We ran DFT (PBEsol) on Zr$_3$WO$_8$ (P1, No. 1) and found that its average distance from W to its 7 nearest neighbors is 2.074 Å.